{"formula": "MnPt2Ag", "sg": "P4/mmm", "case": "neutral Ag_{Mn} center, 32-atom supercell, referenced to the pure elements", "xc": "r²SCAN", "defect formation energy [eV]": 1.81}
{"formula": "KLiPdCl6", "sg": "P312", "case": "(11-20) surface, 6.3 Å film", "xc": "HSE06", "calculated electronic band gap [eV]": 3.28}
{"formula": "MoP2", "sg": "Cmc21", "case": "Al_{Mo} center, 1 in every 12 substituted", "xc": "r²SCAN", "energy of substitution [eV]": 2.68}
{"formula": "ZrO2", "sg": "Pca21", "case": "Y_{Zr} center, 1 in every 8 substituted", "xc": "PBEsol", "total spin magnetic moment of the cell [μB]": 0.983, "maximum site-projected spin moment [μB]": 0.133}
{"formula": "TaMo5Mn2Ru4", "sg": "I4mm", "xc": "HSE06", "density of states within about 0.4 eV of the Fermi energy [states/eV per atom]": 0.743}
{"formula": "CoPdGe2Si2", "sg": "R3m", "case": "Sn_{Si} center (4-fold site), 1 in every 8 substituted", "xc": "r²SCAN", "length of lattice vector a [Å]": 3.917, "c-axis lattice parameter [Å]": 21.14, "⟨dNN⟩ (dopant site, 4-fold coordination) [Å]": 2.607, "relative change in volume per atom [%]": 3.074}
{"formula": "ordered In0.375Ga0.375Al0.25As", "sg": "R3m", "case": "neutral V_{As} center (site 4 of 8), 64-atom supercell", "xc": "r²SCAN", "average outward displacement of the defect's nearest neighbors [Å]": -0.180, "maximum host-atom displacement [Å]": 0.372}
{"formula": "In4GaNAs4", "sg": "I-4", "case": "(100) face, film thickness 18.2 Å", "xc": "HSE06", "calculated smallest valence-to-conduction band gap at the same k-point [eV]": 1.059}
{"formula": "RuCo2Pt2Al5", "sg": "Amm2", "xc": "PET-OMat-S (machine-learned potential)", "arithmetic mean of the Voigt and Reuss shear moduli [GPa]": 77.66, "modulus of elasticity (Hill average) [GPa]": 203.9, "maximum zone-centre vibrational frequency of the computational cell [cm⁻¹]": 363.2, "νH": 0.313, "aggregate compressional wave velocity VP [km/s]": 5.534, "speed of sound (shear waves, polycrystal) [km/s]": 2.888}
{"formula": "Na2LaSbTe2S2", "sg": "P2/m", "xc": "LDA", "hole conductivity effective mass (directional harmonic mean) [mₑ]": 0.421}
{"formula": "Ru4Al3B2", "sg": "P4/mmm", "case": "neutral Al_{B} center, 36-atom supercell", "xc": "HSE06", "density of states within about 0.4 eV of the Fermi energy [states/eV per atom]": 0.183}
{"formula": "Rb2PdH2", "sg": "I4/mmm", "xc": "r²SCAN", "length of lattice vector a [Å]": 4.305, "c-axis lattice parameter [Å]": 12.77, "theoretical density [g cm⁻³]": 3.921, "average nearest-neighbour interatomic distance [Å]": 2.201, "minimum interatomic distance [Å]": 1.692}
{"formula": "Mn4OsSi", "sg": "P2/m", "xc": "r²SCAN", "theoretical density [g cm⁻³]": 9.132, "average nearest-neighbour interatomic distance [Å]": 2.626, "average bond length from Si to its 12 closest atoms [Å]": 2.647}
{"formula": "TiTa2NbC3", "sg": "R3m", "case": "neutral Ti_{Ta} center (site 1 of 2), 28-atom supercell, referenced to the pure elements", "xc": "BLYP", "remark": "doubtful: it includes the strain energy of another functional's geometry", "defect formation energy [eV]": -0.83}
{"formula": "ordered NbWS3.5Te0.5", "sg": "Cm", "case": "Bi_{Nb} center (6-fold site), 1 in every 8 substituted", "xc": "rVV10", "remark": "doubtful: it relaxed to a cell whose proportions differ from the given one's by over 8%", "density of states within about 0.4 eV of the Fermi energy [states/eV per atom]": 0.425}
{"formula": "La3Au2Cu4", "sg": "C2/m", "xc": "r²SCAN", "density of states within about 0.4 eV of the Fermi energy [states/eV per atom]": 0.657}
{"formula": "ordered NaBr0.2I0.8", "sg": "I4/mmm", "xc": "PET-MAD-S 1.6 (machine-learned potential)", "arithmetic mean of the Voigt and Reuss shear moduli [GPa]": 12.01, "modulus of elasticity (Hill average) [GPa]": 29.66, "elastic stiffness c11 [GPa]": 33.94, "elastic stiffness c12 [GPa]": 13.19, "elastic stiffness c13 [GPa]": 8.43, "elastic stiffness c33 [GPa]": 39.59}
{"formula": "ordered ScFe2Si0.5Ge0.5C", "sg": "Amm2", "xc": "vdW-DF3-opt1", "density of states within about 0.4 eV of the Fermi energy [states/eV per atom]": 0.870}
{"formula": "MgHg2SeTe2", "sg": "Cm", "xc": "HSE06", "E_f [eV per atom]": -0.56}
{"formula": "La3Zn8GaIn3", "sg": "P1", "case": "widely separated impurity pair", "xc": "HSE12", "density of states within about 0.4 eV of the Fermi energy [states/eV per atom]": 0.309}
{"formula": "MgZn2Se3", "sg": "I-4m2", "case": "(100) face, film thickness 8.1 Å", "xc": "r²SCAN", "ionization potential (IP) [eV]": 6.18}
{"formula": "Sn2PtS6", "case": "neutral Sn_{S} center (next to 3 Sn) in a sheet, 27-atom supercell", "xc": "HSE12", "remark": "doubtful", "ionization potential (IP) [eV]": 6.30}
{"formula": "Mn2Zr2CGe2", "sg": "I4/mmm", "case": "(100) surface, 9.5 Å film", "xc": "HSE06", "density of states within about 0.2 eV of the Fermi energy [states/eV per atom]": 0.383, "spin polarization around the Fermi energy [%]": -11.85, "maximum site-projected spin moment [μB]": 3.957}
{"formula": "Ge4Te3Se", "sg": "Pm-3m", "xc": "r2SCAN+rVV10", "bulk modulus K [GPa]": 56}